Formula & System & Functional & Remark & Arrhenius activation energy of the reaction from the adsorbed state (250 °C) [eV] & Log10 of the rate constant of the reaction from the adsorbed state in s⁻¹ (250 °C) & Log10 of the reverse rate constant in s⁻¹ (250 °C) & Log10 of the reaction probability per collision (250 °C) \\
\hline
amorphous SiO2 with 4.1 OH per nm² & reaction Ru(tmm)(CO)3 → Ru(tmm)(CO)2* + CO (Ru(tmm)(CO)3 = tricarbonyl(trimethylenemethane)ruthenium) at a full inhibitor layer of 1,3-dimethylimidazol-2-ylidene (bound by IMe + H* → C5H9N2*; 0.7 per nm²), 1.45 nm² cell, gas at 10 Pa & transition-state theory on optB88-vdW//r2SCAN+rVV10 & not checked against measurements; from a constrained structure, not a true saddle; one patch of a glass that a learned potential made; the slab has a lower form; with estimated vibrations & 1.59 & -3.4 & 6.4 & -13.4 \\